compound, space group, method, result
PdCu2, No. 139, r2SCAN, "optical dielectric constant (real part, 633 nm) -9.4; imaginary permittivity ε″ at 633 nm 16"
Ti2CoPt9, No. 123, r2SCAN, nearest-neighbour Ti–Pt distance 2.70 Å; nearest-neighbour Co–Pt distance 2.76 Å; minimum Pt–Pt interatomic distance 2.76 Å
Pd7Al2Sn, No. 139, r2SCAN, elastic stiffness constant C11 202 GPa; elastic stiffness constant C12 130 GPa; elastic stiffness constant C13 122 GPa; elastic stiffness constant C33 211 GPa; elastic stiffness constant C44 43.9 GPa; elastic stiffness constant C66 68.8 GPa
C4H12N2O10Se2V2, P21/c, r2SCAN+rVV10, n(C 2p) per atom summed over filled states 2.9; mean energy of the filled carbon 2p states measured from the valence band edge -5.06 eV; n(O 2p) per atom summed over filled states 4.8; mean energy of the filled oxygen 2p states measured from the valence band edge -2.31 eV; n(Se 4p) per atom summed over filled states 2.1; mean energy of the filled selenium 4p states measured from the valence band edge -4.61 eV
Ti6FeZn5, No. 71, r2SCAN, V_zz(Fe) -0.61 ×10²¹ V/m²; EFG asymmetry (Fe) 0.45
InAlIrO6, No. 163, HSE06, computed energy band gap 1.74 eV
Rb2KCmF6, No. 14, r2SCAN, n(Rb 4p) per atom summed over filled states 6.0; mean energy of the filled rubidium 4p states measured from the valence band edge -9.47 eV; n(K 3p) per atom summed over filled states 6.0; mean energy of the filled potassium 3p states measured from the valence band edge -11.64 eV; Cm 6d PDOS per atom integrated over occupied states 1.0; center of gravity of occupied Cm 6d states relative to the valence band edge E_v -3.75 eV
K2PbTh2Te6, No. 12, r2SCAN+rVV10, n(Th 5f) per atom summed over filled states 0.6; mean energy of the filled thorium 5f states measured from the valence band edge -0.72 eV; n(Te 5s) per atom summed over filled states 1.7; mean energy of the filled tellurium 5s states measured from the valence band edge -9.80 eV; n(Te 5p) per atom summed over filled states 4.6; mean energy of the filled tellurium 5p states measured from the valence band edge -1.31 eV
NiRhIr, No. 44, r2SCAN, 400–700 nm absorption cross section per volume of a sphere in water in the small-particle limit 7.7 μm²/μm³; 700–1350 nm absorption cross section per volume of a sphere in water in the small-particle limit 1.7 μm²/μm³
In2Ga17, No. 166, r2SCAN, heat of formation 0.13 eV/atom
RbK2Br3, No. 71, r2SCAN+rVV10, size of the K NMR quadrupolar coupling C_Q 0.375 MHz; highest pure quadrupole resonance frequency of potassium 0.205 MHz
Ti3NbO8, No. 12, HSE06, maximum absolute site-projected moment within Ti spheres 0.61 Bohr magnetons
SrMgPdZn2, No. 44, r2SCAN, hyperbolic window width 0.00 eV; absorptive part ε_2 of the interband dielectric function averaged from 800 to 2500 nm 47
tetragonal SrHfO3, -, r2SCAN, size of the Hf NMR quadrupolar coupling C_Q 0.990 MHz; highest pure quadrupole resonance frequency of hafnium 0.212 MHz
Tl2AgVSe4, No. 70, r2SCAN+rVV10, V_zz(Tl) -4.09 ×10²¹ V/m²; EFG asymmetry (Tl) 0.60; V_zz(Ag) -4.82 ×10²¹ V/m²; EFG asymmetry (Ag) 0.37; V_zz(V) 2.53 ×10²¹ V/m²; EFG asymmetry (V) 0.33
RbPaPo3, No. 194, r2SCAN+rVV10, imaginary part of the interband dielectric function at 0.5 eV 1.4; imaginary part of the interband dielectric function at 0.75 eV 3.4; imaginary part of the interband dielectric function at 1 eV 6.5; imaginary part of the interband dielectric function at 1.25 eV 4.9; imaginary part of the interband dielectric function at 1.5 eV 9.3; imaginary part of the interband dielectric function at 2 eV 7.5